Al at the Σ7 (321)[-111] symmetric tilt grain boundary in bcc Mo, substituting for Mo 1.8 Å from the boundary plane, one solute atom per 0.93 nm² | DFT (r2SCAN) (remark: this method missed its lab check) | solute segregation energy, referenced to a substitutional site in bulk Mo (negative values favour segregation) -0.33 eV